Computed values

Within PBEsol+DMFT, Cr2 Ir3 Ru3 (space group Fmmm) is found to have a largest lasting moment of a d shell in the paramagnet of 0.805 μB, a largest instantaneous moment of a d shell of 2.230 μB and a mass enhancement of the quasiparticles of 1.499.